Computed values

monoclinic Bi2Te2S in P2_1/m, #11, temp. 300 K by r2SCAN+rVV10 => frequency at 50% cumulative lattice thermal conductivity for 100 nm grains 39 cm^-1, frequency at 90% cumulative lattice thermal conductivity for 100 nm grains 101 cm^-1
orthorhombic BaHo2CuO5 in Pnma, #62, temp. 600 K by r2SCAN => frequency at 50% cumulative lattice thermal conductivity for 100 nm grains 57 cm^-1, frequency at 90% cumulative lattice thermal conductivity for 100 nm grains 185 cm^-1
Li4Ca2MgSi2N6 in C2/m, at 300 K by r2SCAN => frequency at 50% cumulative lattice thermal conductivity for 100 nm grains 141 cm^-1, frequency at 90% cumulative lattice thermal conductivity for 100 nm grains 327 cm^-1
orthorhombic Ca2Pb in Pnma, #62, temp. 300 K by r2SCAN => frequency at 50% cumulative lattice thermal conductivity for 100 nm grains 36 cm^-1, frequency at 90% cumulative lattice thermal conductivity for 100 nm grains 126 cm^-1
trigonal BiRhTiO6 in P312, #149, temp. 300 K by r2SCAN => frequency at 50% cumulative lattice thermal conductivity for 100 nm grains 73 cm^-1, frequency at 90% cumulative lattice thermal conductivity for 100 nm grains 189 cm^-1
X1-Er2SiO5, temp. 300 K by r2SCAN => frequency at 50% cumulative lattice thermal conductivity for 100 nm grains 64 cm^-1, frequency at 90% cumulative lattice thermal conductivity for 100 nm grains 277 cm^-1
tetragonal Ca2MgBiN in P4/mmm, #123, temp. 300 K by r2SCAN => frequency at 50% cumulative lattice thermal conductivity for 100 nm grains 116 cm^-1, frequency at 90% cumulative lattice thermal conductivity for 100 nm grains 291 cm^-1
tetragonal ordered MgTe0.5Se0.5 in I-42d, #122, temp. 300 K by r2SCAN+rVV10 => frequency at 50% cumulative lattice thermal conductivity for 100 nm grains 53 cm^-1, frequency at 90% cumulative lattice thermal conductivity for 100 nm grains 101 cm^-1
monoclinic La3YSc4O12 in Pm, #6, temp. 300 K by r2SCAN => frequency at 50% cumulative lattice thermal conductivity for 100 nm grains 69 cm^-1, frequency at 90% cumulative lattice thermal conductivity for 100 nm grains 286 cm^-1
orthorhombic HfGeTe4 in Cmc2_1, #36, temp. 300 K by r2SCAN+rVV10 => frequency at 50% cumulative lattice thermal conductivity for 100 nm grains 42 cm^-1, frequency at 90% cumulative lattice thermal conductivity for 100 nm grains 84 cm^-1
hexagonal ordered Ba0.5Sr0.5As in P-62m, #189, temp. 300 K by r2SCAN+rVV10 => frequency at 50% cumulative lattice thermal conductivity for 100 nm grains 59 cm^-1, frequency at 90% cumulative lattice thermal conductivity for 100 nm grains 110 cm^-1
orthorhombic Ho2HfS5 in Pnma, #62, temp. 300 K by r2SCAN => frequency at 50% cumulative lattice thermal conductivity for 100 nm grains 53 cm^-1, frequency at 90% cumulative lattice thermal conductivity for 100 nm grains 129 cm^-1
tetragonal BaPr2CuO5 in P4/mbm, #127, temp. 300 K by r2SCAN => frequency at 50% cumulative lattice thermal conductivity for 100 nm grains 91 cm^-1, frequency at 90% cumulative lattice thermal conductivity for 100 nm grains 313 cm^-1
Mn2CrSe6 in C2/m, at 600 K by r2SCAN+rVV10 => frequency at 50% cumulative lattice thermal conductivity for 100 nm grains 62 cm^-1, frequency at 90% cumulative lattice thermal conductivity for 100 nm grains 108 cm^-1
triclinic BaGa2GeSe6 in P1, #1, temp. 300 K by r2SCAN+rVV10 => frequency at 50% cumulative lattice thermal conductivity for 100 nm grains 32 cm^-1, frequency at 90% cumulative lattice thermal conductivity for 100 nm grains 113 cm^-1
ilmenite NaBiO3 in R-3, #148, temp. 600 K by r2SCAN => frequency at 50% cumulative lattice thermal conductivity for 100 nm grains 58 cm^-1, frequency at 90% cumulative lattice thermal conductivity for 100 nm grains 179 cm^-1
trigonal ordered W0.75Mo0.25Se1.5S0.5 in P3m1, #156, temp. 300 K by r2SCAN+rVV10 => frequency at 50% cumulative lattice thermal conductivity for 100 nm grains 91 cm^-1, frequency at 90% cumulative lattice thermal conductivity for 100 nm grains 136 cm^-1
Ga4SnS7 in Pc, at 300 K by r2SCAN => frequency at 50% cumulative lattice thermal conductivity for 100 nm grains 34 cm^-1, frequency at 90% cumulative lattice thermal conductivity for 100 nm grains 181 cm^-1
tetragonal RbTlMgF4 in I4mm, #107, temp. 300 K by r2SCAN => frequency at 50% cumulative lattice thermal conductivity for 100 nm grains 118 cm^-1, frequency at 90% cumulative lattice thermal conductivity for 100 nm grains 344 cm^-1
hexagonal Sr3SbN in P6_3/mmc, #194, temp. 300 K by r2SCAN+rVV10 => frequency at 50% cumulative lattice thermal conductivity for 100 nm grains 69 cm^-1, frequency at 90% cumulative lattice thermal conductivity for 100 nm grains 341 cm^-1
monoclinic MnBO3 in C2/c, #15, temp. 600 K by r2SCAN+U => frequency at 50% cumulative lattice thermal conductivity for 100 nm grains 150 cm^-1, frequency at 90% cumulative lattice thermal conductivity for 100 nm grains 329 cm^-1
Mg6ZnVO8 in P4/mmm, at 600 K by r2SCAN+U => frequency at 50% cumulative lattice thermal conductivity for 100 nm grains 161 cm^-1, frequency at 90% cumulative lattice thermal conductivity for 100 nm grains 387 cm^-1
hexagonal KCr3Se3 in P6_3/m, #176, temp. 300 K by r2SCAN => frequency at 50% cumulative lattice thermal conductivity for 100 nm grains 57 cm^-1, frequency at 90% cumulative lattice thermal conductivity for 100 nm grains 177 cm^-1
Na2HgO2 in I4/mmm, at 600 K by r2SCAN => frequency at 50% cumulative lattice thermal conductivity for 100 nm grains 65 cm^-1, frequency at 90% cumulative lattice thermal conductivity for 100 nm grains 219 cm^-1
TmN in Fm-3m, at 600 K by r2SCAN => frequency at 50% cumulative lattice thermal conductivity for 100 nm grains 128 cm^-1, frequency at 90% cumulative lattice thermal conductivity for 100 nm grains 370 cm^-1
breathing pyrochlore CuGaCr4S8, temp. 600 K by r2SCAN => frequency at 50% cumulative lattice thermal conductivity for 100 nm grains 74 cm^-1, frequency at 90% cumulative lattice thermal conductivity for 100 nm grains 164 cm^-1
tetragonal Ag3Ga2AlSe6 in I-4, #82, temp. 300 K by r2SCAN => frequency at 50% cumulative lattice thermal conductivity for 100 nm grains 34 cm^-1, frequency at 90% cumulative lattice thermal conductivity for 100 nm grains 105 cm^-1
monoclinic SnGe2As3 in C2/m, #12, temp. 300 K by r2SCAN+rVV10 => frequency at 50% cumulative lattice thermal conductivity for 100 nm grains 59 cm^-1, frequency at 90% cumulative lattice thermal conductivity for 100 nm grains 105 cm^-1
KNdPdO3 in C2/m, at 300 K by r2SCAN => frequency at 50% cumulative lattice thermal conductivity for 100 nm grains 70 cm^-1, frequency at 90% cumulative lattice thermal conductivity for 100 nm grains 312 cm^-1
monoclinic BaCaVO(PO4)2 in P2_1/c, #14, temp. 300 K by r2SCAN+U => frequency at 50% cumulative lattice thermal conductivity for 100 nm grains 55 cm^-1, frequency at 90% cumulative lattice thermal conductivity for 100 nm grains 334 cm^-1
orthorhombic Sc2TiO5 in Cmc2_1, #36, temp. 600 K by r2SCAN => frequency at 50% cumulative lattice thermal conductivity for 100 nm grains 97 cm^-1, frequency at 90% cumulative lattice thermal conductivity for 100 nm grains 344 cm^-1
tetragonal ordered CaMgGe0.5Si0.5 in P4mm, #99, temp. 300 K by r2SCAN => frequency at 50% cumulative lattice thermal conductivity for 100 nm grains 87 cm^-1, frequency at 90% cumulative lattice thermal conductivity for 100 nm grains 197 cm^-1